[r2SCAN] SmMo6S8 [R-3]: resistivity times mean free path along worst axis = 91.8 ×10⁻¹⁶ Ω m²
[r2SCAN] tetragonal ZnCu2Zr3 [No. 123]: resistivity times mean free path along worst axis = 22.2 ×10⁻¹⁶ Ω m², spin polarisation of current = -6 %
[r2SCAN] orthorhombic CuAc2CeS5 [No. 36]: resistivity times mean free path along worst axis = 576 ×10⁻¹⁶ Ω m², spin polarisation of current = 9 %
[r2SCAN] tetragonal ZnAuPtNb [No. 99]: resistivity times mean free path along worst axis = 16.2 ×10⁻¹⁶ Ω m²
[r2SCAN] hexagonal ZnNiTb [No. 189]: resistivity times mean free path along worst axis = 19.0 ×10⁻¹⁶ Ω m²
[r2SCAN] tetragonal In4PdTi3 [No. 123]: resistivity times mean free path along worst axis = 26.4 ×10⁻¹⁶ Ω m²
[r2SCAN] orthorhombic RhY4S3 [No. 65]: resistivity times mean free path along worst axis = 27.5 ×10⁻¹⁶ Ω m²
[r2SCAN] orthorhombic Ga2Ru3Sc [No. 65]: resistivity times mean free path along worst axis = 15.0 ×10⁻¹⁶ Ω m², spin polarisation of current = 13 %
[r2SCAN] tetragonal ZnRh4Ca2Sb3 [No. 115]: resistivity times mean free path along worst axis = 22.5 ×10⁻¹⁶ Ω m²
[r2SCAN] MgNbIr2 [I4/mmm]: resistivity times mean free path along worst axis = 119 ×10⁻¹⁶ Ω m²
[r2SCAN] monoclinic Nb6Ta2Ti [No. 12]: resistivity times mean free path along worst axis = 7.66 ×10⁻¹⁶ Ω m²
[r2SCAN] monoclinic FeMn3P4 [No. 6]: resistivity times mean free path along worst axis = 65.4 ×10⁻¹⁶ Ω m²
[r2SCAN] monoclinic Y8As3S4 [No. 12]: resistivity times mean free path along worst axis = 32.0 ×10⁻¹⁶ Ω m²
[r2SCAN] tetragonal Ag2Mg2Sr [No. 139]: resistivity times mean free path along worst axis = 16.9 ×10⁻¹⁶ Ω m²
[r2SCAN] Sc2MgAu2 [P4/mbm]: resistivity times mean free path along worst axis = 15.9 ×10⁻¹⁶ Ω m²
[r2SCAN] Ca2In2Ga [C2/m]: resistivity times mean free path along worst axis = 70.7 ×10⁻¹⁶ Ω m²